Simulation summary

compound; system; functional; remark; result
amorphous Ga-Zn-O with Ga:Zn = 1:2; O atom (bonded to 1 Ga and 2 Zn at 1.82 to 1.94 Å), no defects, quench #1; HSE06 on r2SCAN geometries; "such values missed their lab check; a learned potential made the glass; the sign means little, as η is near 1"; ¹⁷O quadrupolar coupling constant C_Q -5.14 MHz
non-crystalline In–Ga–Zn oxide with [In]:[Ga]:[Zn] = 1:4:1; "O atom (bonded to 4 Ga; 3.99 Å from the defect) at interstitial H (charge +1; as a hydroxyl; nearest metals Ga at 2.3 Å, Zn at 2.5 Å, Ga at 2.5 Å, Ga at 2.5 Å and Zn at 2.8 Å)"; HSE06 on r2SCAN geometries; "such values missed their lab check; a learned potential made the glass"; ¹⁷O quadrupolar coupling constant C_Q -2.98 MHz
amorphous InGaZnO4 of low density (5.24 g/cm³); "O atom (bonded to 2 Ga and 1 Zn; 2.84 Å from the defect) at interstitial H (charge -1; as a hydroxyl; nearest metals Zn at 2.6 Å, In at 2.7 Å, In at 2.7 Å, Ga at 3.0 Å and Ga at 3.3 Å)"; HSE06 on r2SCAN geometries; "such values missed their lab check; a learned potential made the glass; metals trap two of the electrons, and in HSE06 such forms are almost never as stable as charge +1; includes a lasting rearrangement of the glass"; ¹⁷O quadrupolar coupling constant C_Q 5.44 MHz
amorphous In-Ga-O with In:Ga = 1:1; "O atom (bonded to 1 In and 2 Ga; 2.66 Å from the defect) at interstitial H (charge -1; as H on metal; nearest metals Ga at 1.5 Å, In at 1.9 Å, In at 3.1 Å, Ga at 3.2 Å and Ga at 3.2 Å)"; HSE06 on r2SCAN geometries; "such values missed their lab check; a learned potential made the glass; usually not the lowest form at this charge"; ¹⁷O quadrupolar coupling constant C_Q 6.29 MHz
non-crystalline In–Ga–Zn oxide with [In]:[Ga]:[Zn] = 2:1:1; "O atom (bonded to 1 In, 1 Ga and 1 Zn; 4.00 Å from the defect) at interstitial H (charge -1; as a hydroxyl; nearest metals Ga at 2.4 Å, In at 2.5 Å, In at 2.6 Å, Zn at 2.7 Å and In at 3.0 Å)"; HSE06 on r2SCAN geometries; "such values missed their lab check; a learned potential made the glass; it may ionize in a larger cell; metals trap two of the electrons, and in HSE06 such forms are almost never as stable as charge +1; the sign means little, as η is near 1"; ¹⁷O quadrupolar coupling constant C_Q -4.83 MHz
amorphous In-Zn oxide (In:Zn = 1:3); "O atom (bonded to 2 In and 2 Zn; to 3 In and 2 Zn without the defect; 3.80 Å from the defect) at interstitial H (charge -1; as a hydroxyl; nearest metals Zn at 2.2 Å, Zn at 2.4 Å, Zn at 2.4 Å, In at 2.6 Å and Zn at 2.7 Å)"; LAK on r2SCAN geometries; "such values missed their lab check; a learned potential made the glass; it may ionize in a larger cell; metals trap two of the electrons, and in HSE06 such forms are almost never as stable as charge +1; includes a lasting rearrangement of the glass"; ¹⁷O quadrupolar coupling constant C_Q -1.59 MHz
non-crystalline In–Ga–Zn oxide with [In]:[Ga]:[Zn] = 2:1:2; "O atom (bonded to 1 In, 1 Ga and 1 Zn; 3.47 Å from the defect) at an O vacancy (charge +2; the missing O was bonded to 2 In, 1 Ga and 1 Zn; nearest metals Zn at 2.0 Å, Ga at 2.4 Å, In at 2.4 Å, In at 2.4 Å and Zn at 3.2 Å)"; LAK on r2SCAN geometries; "such values missed their lab check; a learned potential made the glass; includes a lasting rearrangement of the glass"; ¹⁷O quadrupolar coupling constant C_Q 4.16 MHz
non-crystalline In–Ga–Zn oxide with [In]:[Ga]:[Zn] = 2:2:1; "O atom (bonded to 1 In, 1 Ga and 2 Zn; 3.36 Å from the defect) at interstitial H (charge +1; as a hydroxyl; nearest metals Ga at 2.3 Å, Ga at 2.3 Å, Zn at 2.4 Å, Zn at 2.5 Å and In at 2.6 Å)"; HSE06 on r2SCAN geometries; "such values missed their lab check; a learned potential made the glass; includes a lasting rearrangement of the glass"; ¹⁷O quadrupolar coupling constant C_Q -3.71 MHz
non-crystalline In–Ga–Zn oxide with [In]:[Ga]:[Zn] = 3:1:1; "O atom (bonded to 3 In and 1 Ga; 2.70 Å from the defect) at an O vacancy holding one H (charge +1; as H on metal; the missing O was bonded to 3 In; nearest metals In at 2.0 Å, In at 2.1 Å, In at 2.2 Å, In at 3.2 Å and Ga at 3.6 Å)"; LAK on r2SCAN geometries; "such values missed their lab check; a learned potential made the glass"; ¹⁷O quadrupolar coupling constant C_Q 1.61 MHz
amorphous In-Ga-Zn oxide (In:Ga:Zn = 4:2:3); "O atom (bonded to 1 In and 3 Zn; 3.71 Å from the defect) at interstitial H (charge +1; as a hydroxyl; nearest metals Zn at 2.4 Å, Zn at 2.5 Å, Zn at 2.6 Å, In at 2.8 Å and In at 3.6 Å)"; r2SCAN; "such values missed their lab check; a learned potential made the glass; includes a lasting rearrangement of the glass"; "¹⁷O quadrupolar coupling constant C_Q 2.34 MHz; quadrupole asymmetry parameter η 0.55"
non-crystalline In–Ga–Zn oxide with [In]:[Ga]:[Zn] = 1:1:2; "O atom (neighbours Ga at 1.85 Å (which has 4 O), Zn at 1.98 Å (3 O), Zn at 2.01 Å (4 O), Zn at 2.29 Å (4 O); 2.66 Å from the defect) at an O vacancy holding one H (charge -1; as H on metal; the missing O was bonded to 1 In and 2 Zn; nearest metals Zn at 1.6 Å, Zn at 1.9 Å, In at 2.0 Å, Zn at 3.0 Å and Zn at 3.1 Å)"; HSE06 on r2SCAN geometries; "such values missed their lab check; a learned potential made the glass; it may ionize in a larger cell; metals trap two of the electrons, and in HSE06 such forms are almost never as stable as charge +1"; "¹⁷O quadrupolar coupling constant C_Q -3.77 MHz; quadrupole asymmetry parameter η 0.72"
non-crystalline In–Ga–Zn oxide with [In]:[Ga]:[Zn] = 3:1:2; "O atom (bonded to 3 In; 3.72 Å from the defect) at interstitial H (charge -1; as H on metal; nearest metals Ga at 1.8 Å, In at 1.8 Å, Zn at 2.9 Å, In at 3.0 Å and In at 3.3 Å)"; r2SCAN; "such values missed their lab check; a learned potential made the glass; usually not the lowest form at this charge; the sign means little, as η is near 1"; "¹⁷O quadrupolar coupling constant C_Q 3.20 MHz; quadrupole asymmetry parameter η 0.90"
non-crystalline In–Ga–Zn oxide with [In]:[Ga]:[Zn] = 10:1:1; "O atom (bonded to 3 In; 3.19 Å from the defect) at an O vacancy holding one H (charge +1; as H on metal; the missing O was bonded to 3 In and 1 Zn; nearest metals In at 2.1 Å, In at 2.2 Å, Zn at 2.4 Å, In at 2.8 Å and In at 3.4 Å)"; HSE06 on r2SCAN geometries; "such values missed their lab check; a learned potential made the glass"; ¹⁷O quadrupolar coupling constant C_Q 5.28 MHz
amorphous In-Ga-O with In:Ga = 1:5; "O atom (bonded to 3 Ga; 3.08 Å from the defect) at an O vacancy (charge +2; the missing O was bonded to 3 Ga; nearest metals Ga at 2.1 Å, Ga at 2.6 Å, Ga at 2.7 Å, Ga at 3.1 Å and Ga at 3.4 Å)"; LAK on r2SCAN geometries; "such values missed their lab check; a learned potential made the glass; includes a lasting rearrangement of the glass"; ¹⁷O quadrupolar coupling constant C_Q 3.33 MHz
amorphous In-Ga-Zn oxide (In:Ga:Zn = 4:1:1); "O atom (bonded to 3 In and 1 Ga; 3.60 Å from the defect) at an O vacancy (charge +2; the missing O was bonded to 4 In; nearest metals In at 2.3 Å, In at 2.3 Å, In at 2.5 Å, In at 2.6 Å and Ga at 3.7 Å)"; r2SCAN; "such values missed their lab check; a learned potential made the glass"; "¹⁷O quadrupolar coupling constant C_Q 2.97 MHz; quadrupole asymmetry parameter η 0.46"
a-In2O3; O atom (bonded to 3 In at 2.09 to 2.25 Å), no defects, quench #1; r2SCAN; "such values missed their lab check; a learned potential made the glass"; "¹⁷O quadrupolar coupling constant C_Q 4.96 MHz; quadrupole asymmetry parameter η 0.83"
amorphous In-Zn oxide (In:Zn = 2:1); "O atom (neighbours In at 2.13 Å (which has 6 O), In at 2.16 Å (4 O), In at 2.20 Å (5 O), In at 2.57 Å (6 O); 2.88 Å from the defect) at an O vacancy holding one H (charge -1; as H on metal; the missing O was bonded to 3 In; nearest metals In at 2.0 Å, In at 2.0 Å, In at 2.2 Å, In at 3.3 Å and In at 3.8 Å)"; LAK on r2SCAN geometries; "such values missed their lab check; a learned potential made the glass; the structure isn't a minimum in HSE06; it may ionize in a larger cell; metals trap two of the electrons, and in HSE06 such forms are almost never as stable as charge +1; includes a lasting rearrangement of the glass"; "¹⁷O quadrupolar coupling constant C_Q 2.59 MHz; quadrupole asymmetry parameter η 0.78"
non-crystalline In–Ga–Zn oxide with [In]:[Ga]:[Zn] = 3:2:1; "O atom (bonded to 2 In and 2 Ga; 2.64 Å from the defect) at interstitial H (charge -1; as a hydroxyl; nearest metals Zn at 2.3 Å, Ga at 2.5 Å, In at 2.7 Å, In at 2.7 Å and In at 2.7 Å)"; LAK on r2SCAN geometries; "such values missed their lab check; a learned potential made the glass; it may ionize in a larger cell; metals trap two of the electrons, and in HSE06 such forms are almost never as stable as charge +1; includes a lasting rearrangement of the glass; the sign means little, as η is near 1"; ¹⁷O quadrupolar coupling constant C_Q 2.70 MHz
amorphous In-Ga-Zn oxide (In:Ga:Zn = 1:3:6); "O atom (neighbours Ga at 1.79 Å (which has 4 O), Zn at 1.96 Å (3 O), In at 2.14 Å (5 O); 2.43 Å from the defect) at interstitial H (charge -1; as H on metal; nearest metals Zn at 1.7 Å, In at 1.8 Å, In at 2.7 Å, Zn at 3.3 Å and In at 3.4 Å)"; HSE06 on r2SCAN geometries; "such values missed their lab check; a learned potential made the glass; usually not the lowest form at this charge"; "¹⁷O quadrupolar coupling constant C_Q 5.30 MHz; quadrupole asymmetry parameter η 0.68"
non-crystalline In–Ga–Zn oxide with [In]:[Ga]:[Zn] = 5:1:3; O atom (bonded to 1 Ga and 2 Zn at 1.82 to 1.95 Å), no defects, quench #3; r2SCAN with semicore states; "such values missed their lab check; a learned potential made the glass"; ¹⁷O quadrupolar coupling constant C_Q -3.16 MHz
a-Ga2O3; "O atom (bonded to 3 Ga; 2.61 Å from the defect) at interstitial H (charge -1; as H on metal; nearest metals Ga at 1.6 Å, Ga at 2.0 Å, Ga at 2.7 Å, Ga at 2.8 Å and Ga at 3.2 Å)"; LAK on r2SCAN geometries; "such values missed their lab check; a learned potential made the glass; usually not the lowest form at this charge"; ¹⁷O quadrupolar coupling constant C_Q 6.69 MHz
amorphous In-Ga-O with In:Ga = 3:1; O atom (bonded to 2 In and 1 Ga at 1.81 to 2.09 Å), no defects, quench #1; r2SCAN; "such values missed their lab check; a learned potential made the glass"; "¹⁷O quadrupolar coupling constant C_Q 5.65 MHz; quadrupole asymmetry parameter η 0.30"
non-crystalline In–Ga–Zn oxide with [In]:[Ga]:[Zn] = 1:3:2; "O atom (bonded to 1 In, 1 Ga and 1 Zn; 3.21 Å from the defect) at interstitial H (charge -1; as H on metal; nearest metals In at 1.8 Å, Zn at 2.2 Å, Zn at 2.9 Å, Zn at 2.9 Å and Ga at 3.1 Å)"; HSE06 on r2SCAN geometries; "such values missed their lab check; a learned potential made the glass; usually not the lowest form at this charge; includes a lasting rearrangement of the glass"; ¹⁷O quadrupolar coupling constant C_Q 5.56 MHz
amorphous In-Ga-Zn oxide (In:Ga:Zn = 1:1:4); "O atom (bonded to 2 Ga and 1 Zn; 2.80 Å from the defect) at an O vacancy holding two H (charge 0; as two H on metals; the missing O was bonded to 1 Ga and 2 Zn; nearest metals Zn at 1.8 Å, Zn at 1.9 Å, Ga at 2.4 Å, Zn at 3.3 Å and Ga at 3.3 Å)"; HSE06 on r2SCAN geometries; "such values missed their lab check; a learned potential made the glass"; ¹⁷O quadrupolar coupling constant C_Q 5.03 MHz